Within r2SCAN, D023 hafnium trialuminide (I4/mmm) is found to have a middle principal plasma frequency normalised by the highest of 1, a solar-weighted absorptance of a planar surface of 41 %, a daylight transmittance at a film thickness of 10 nm of 16 %, a Q_LSP (−ε′/ε″) at 633 nm of 0.00, a reflectance (633 nm) of 61 % and an absolute reflectance anisotropy between polarizations at 633 nm of 7 points.

La₄Pt₂Bi (I4̄2d) was studied in r²SCAN+rVV10, where its middle principal plasma frequency normalised by the highest equals 1, its solar-weighted absorptance of a planar surface equals 52 %, its daylight transmittance at a film thickness of 200 nm equals 0.00 %, its Q_LSP (−ε′/ε″) at 555 nm equals 0.00, its reflectance (555 nm) equals 42 % and its absolute reflectance anisotropy between polarizations at 555 nm equals 9 points.

Ti₃PtN (Cmcm) was studied in r²SCAN+rVV10, where its middle principal plasma frequency normalised by the highest equals 0.86, its solar-weighted absorptance of a planar surface equals 42 %, its daylight transmittance at a film thickness of 10 nm equals 23 %, its Q_LSP (−ε′/ε″) at 1550 nm equals 0.07, its reflectance (1550 nm) equals 69 % and its absolute reflectance anisotropy between polarizations at 1550 nm equals 20 points.

Within r²SCAN+rVV10, MnFeAl (P6₃/mmc) is found to have a middle principal plasma frequency normalised by the highest of 1, a solar-weighted absorptance of a planar surface of 43 %, a daylight transmittance at a film thickness of 10 nm of 26 %, a Q_LSP (−ε′/ε″) at 633 nm of 0.00, a reflectance (633 nm) of 52 % and an absolute reflectance anisotropy between polarizations at 633 nm of 1 points.

L10 MnGa (P4/mmm) was studied in r2SCAN, where its middle principal plasma frequency normalised by the highest equals 0.70, its solar-weighted absorptance of a planar surface equals 45 %, its daylight transmittance at a film thickness of 10 nm equals 27 %, its Q_LSP (−ε′/ε″) at 300 nm equals 0.43, its reflectance (300 nm) equals 59 % and its absolute reflectance anisotropy between polarizations at 300 nm equals 6 points.

Within r2SCAN, BaIn2Al2 (I4/mmm) is found to have a middle principal plasma frequency normalised by the highest of 1, a solar-weighted absorptance of a planar surface of 38 %, a daylight transmittance at a film thickness of 200 nm of 0.00 %, a Q_LSP (−ε′/ε″) at 555 nm of 0.14, a reflectance (555 nm) of 61 % and an absolute reflectance anisotropy between polarizations at 555 nm of 6 points.

Dy₂Ni₂In (P4/mbm) was studied in r²SCAN+rVV10, where its middle principal plasma frequency normalised by the highest equals 0.80, its solar-weighted absorptance of a planar surface equals 38 %, its daylight transmittance at a film thickness of 200 nm equals 0.00 %, its Q_LSP (−ε′/ε″) at 555 nm equals 0.25, its reflectance (555 nm) equals 56 % and its absolute reflectance anisotropy between polarizations at 555 nm equals 2 points.

TiZn₂ Laves phase was studied in r2SCAN, where its middle principal plasma frequency normalised by the highest equals 0.84, its solar-weighted absorptance of a planar surface equals 42 %, its daylight transmittance at a film thickness of 10 nm equals 26 %, its Q_LSP (−ε′/ε″) at 633 nm equals 0.18, its reflectance (633 nm) equals 57 % and its absolute reflectance anisotropy between polarizations at 633 nm equals 4 points.

HfSb₂ (hafnium diantimonide) (P4/nmm) was studied in r2SCAN, where its middle principal plasma frequency normalised by the highest equals 1, its solar-weighted absorptance of a planar surface equals 46 %, its daylight transmittance at a film thickness of 10 nm equals 17 %, its Q_LSP (−ε′/ε″) at 633 nm equals 0.00, its reflectance (633 nm) equals 57 % and its absolute reflectance anisotropy between polarizations at 633 nm equals 11 points.

Within r2SCAN, HfTa₄B₆ (Cmmm) is found to have a middle principal plasma frequency normalised by the highest of 0.88, a solar-weighted absorptance of a planar surface of 43 %, a daylight transmittance at a film thickness of 10 nm of 25 %, a Q_LSP (−ε′/ε″) at 633 nm of 0.00, a reflectance (633 nm) of 54 % and an absolute reflectance anisotropy between polarizations at 633 nm of 4 points.

ε-Cu₁₅Si₄ was studied in r2SCAN, where its middle principal plasma frequency normalised by the highest equals 1, its solar-weighted absorptance of a planar surface equals 34 %, its daylight transmittance at a film thickness of 200 nm equals 0.00 %, its Q_LSP (−ε′/ε″) at 555 nm equals 0.23, its reflectance (555 nm) equals 55 % and its absolute reflectance anisotropy between polarizations at 555 nm equals 0 points.

Within r2SCAN, Ti₅Ru (P4/mmm) is found to have a middle principal plasma frequency normalised by the highest of 1, a solar-weighted absorptance of a planar surface of 42 %, a daylight transmittance at a film thickness of 10 nm of 19 %, a Q_LSP (−ε′/ε″) at 633 nm of 0.00, a reflectance (633 nm) of 51 % and an absolute reflectance anisotropy between polarizations at 633 nm of 4 points.

Within r2SCAN, Ru₃IrO₈ (Immm) is found to have a middle principal plasma frequency normalised by the highest of 0.98, a solar-weighted absorptance of a planar surface of 57 %, a daylight transmittance at a film thickness of 10 nm of 65 %, a Q_LSP (−ε′/ε″) at 633 nm of 0.33, a reflectance (633 nm) of 46 % and an absolute reflectance anisotropy between polarizations at 633 nm of 7 points.

YZr₄N₄ (I4/m) was studied in r2SCAN, where its middle principal plasma frequency normalised by the highest equals 0.77, its solar-weighted absorptance of a planar surface equals 37 %, its daylight transmittance at a film thickness of 10 nm equals 29 %, its Q_LSP (−ε′/ε″) at 633 nm equals 0.45, its reflectance (633 nm) equals 63 % and its absolute reflectance anisotropy between polarizations at 633 nm equals 4 points.

Within r2SCAN, Fe₃Pd₈ (I4/mmm) is found to have a middle principal plasma frequency normalised by the highest of 1, a solar-weighted absorptance of a planar surface of 30 %, a daylight transmittance at a film thickness of 10 nm of 20 %, a Q_LSP (−ε′/ε″) at 633 nm of 0.55, a reflectance (633 nm) of 68 % and an absolute reflectance anisotropy between polarizations at 633 nm of 1 points.

Within r2SCAN, Pr₃Pt₃Sb₄ (I4̄3d) is found to have a middle principal plasma frequency normalised by the highest of 1, a solar-weighted absorptance of a planar surface of 55 %, a daylight transmittance at a film thickness of 10 nm of 30 %, a Q_LSP (−ε′/ε″) at 633 nm of 0.00, a reflectance (633 nm) of 38 % and an absolute reflectance anisotropy between polarizations at 633 nm of 0 points.